## Hg₃AgPd₃ (C2/m)
GGA-PBEsol results
V/N: 17.1 Å³ per atom

## Al₃Pd₂Nb₃ (P6̄2m)
PET-OMAD-S (machine-learned potential) results
V/N: 16.6 Å³ per atom

## RuCs₄O₄ (I4/m)
r²SCAN results
remark: not the ground state
V/N: 24.6 Å³ per atom

## NbTa₂Ge₂ (P4/mbm)
vdW-DF2 results
V/N: 18.0 Å³ per atom

## Y₅LaSb₃As₃ (Cm)
PET-OMAD-S (machine-learned potential) results
V/N: 27.0 Å³ per atom

## Fe3Co2Pd (P4/mmm)
r²SCAN results
V/N: 12.2 Å³ per atom

## Pd₂AsSe (P2₁/c)
MACE-MPA-0 (machine-learned potential) results
V/N: 18.4 Å³ per atom

## ZnRh₂Y₂ (Immm)
MACE-MPA-0 (machine-learned potential) results
V/N: 20.3 Å³ per atom

## TiCdInCl₆ (P312)
HSE results
V/N: 30.0 Å³ per atom

## Al₂MoTi₃ (P3̄m1)
MACE-MPA-0 (machine-learned potential) results
V/N: 15.8 Å³ per atom

## PdRh₂La₂ (Immm)
GGA-PBEsol results
V/N: 20.9 Å³ per atom

## Bi₃Hf₄Sb₅ (Fmm2)
PET-MAD-S 1.6 (machine-learned potential) results
V/N: 25.2 Å³ per atom